Formula; Space group; Method; Local magnetic moment on Ni [μ_B]
Fe₃NiTi₄; Pmmm, No. 47; r2SCAN; 0.44